Calculated properties

| formula | system | functional | remark | C_Q(¹⁷O) [MHz] |
|---|---|---|---|---|
| InGaZnO4 (amorphous, quench rate = 270 K/ps) | O atom (bonded to 1 In and 2 Ga; 3.69 Å from the defect) at an O vacancy holding one H (charge -1; as H on metal; the missing O was bonded to 1 In, 1 Ga and 2 Zn; nearest metals Ga at 1.9 Å, Zn at 2.4 Å, Zn at 2.5 Å, In at 2.9 Å and Ga at 3.4 Å) | LAK on r2SCAN geometries | such values missed their lab check; a learned potential made the glass; it may ionize in a larger cell; metals trap two of the electrons, and in HSE06 such forms are almost never as stable as charge +1 | 4.89 |